DFT results

a-InGaZnO$_4$, O atom (bonded to 2 In, 1 Ga and 1 Zn; 2.89 Å from the defect) at an O vacancy holding one H (charge -1; as H on metal; the missing O was bonded to 2 Ga and 1 Zn; nearest metals Ga at 1.6 Å, Zn at 1.6 Å, Ga at 1.9 Å, Zn at 3.6 Å and Ga at 3.8 Å) / HSE06 on r²SCAN geometries (remark: such values missed their lab check; a learned potential made the glass; metals trap two of the electrons, and in HSE06 such forms are almost never as stable as charge +1; includes a lasting rearrangement of the glass) / ¹⁷O quadrupolar coupling constant C_Q: 3.24 MHz